First-principles data

Calculations on the (11-20) face of ordered Sn0.5Ge0.5S0.5Se0.5 in R3m (film thickness 4.0 Å) with r²SCAN+rVV10 yield a CBM depth below vacuum of 3.71 eV.